Calculated properties

Calculations on a sheet of SnBiSbTe4 (+3% biaxial strain in its plane) with GGA-PBE yield an electron affinity of 4.78 eV.

With HSE, we obtain for a freestanding sheet of SnPt₂Se₆ (lattice fixed to that of SnPt₂S₆) an electron affinity of 4.28 eV.

With DFT-LDA, we obtain for a sheet of WMoSe4 an electron affinity of 3.91 eV.

With DFT-LDA, we obtain for a freestanding sheet of InGaSSe an electron affinity of 4.58 eV.

Calculations on a freestanding sheet of arsenic (As) (in-plane uniaxial ε = +3%, ⊥ shortest lattice translation) with GGA-PBEsol yield an electron affinity of 3.87 eV.

With HSE06@PBE, we obtain for a sheet of Sb3GaSe4Te2 (remark: doubtful) an electron affinity of 4.54 eV.

With DFT-LDA, we obtain for a freestanding sheet of HfZr₂S₆ (in-plane uniaxial ε = +1.5%, ⊥ shortest lattice translation) an electron affinity of 5.51 eV.

Calculations on a freestanding sheet of Sn₂S₃Se (in-plane strain: +3%, biaxial) with GGA-PBE (remark: doubtful) yield an electron affinity of 5.06 eV.

Calculations on a freestanding sheet of WMoTe₄ (in-plane strain: -1.2%, biaxial) with PBE+rVV10L yield an electron affinity of 3.60 eV.

Calculations on a sheet of Ge2PBr (+2% biaxial strain in its plane) with HSEsol yield an electron affinity of 4.32 eV.

Calculations on a freestanding sheet of InGaSe₃ (in-plane uniaxial ε = -2%, ⊥ shortest lattice translation) with GGA-PBE (remark: doubtful) yield an electron affinity of 5.71 eV.

Calculations on a freestanding sheet of magnesium dichloride (MgCl₂) with LAK yield an electron affinity of 1.52 eV.